Computed values

Formula, Symmetry, Case, Functional, Minimum B–B separation [angstrom]
triclinic Li8BC7, "P-1, no. 2", middle dopant pair, r²SCAN, 1.628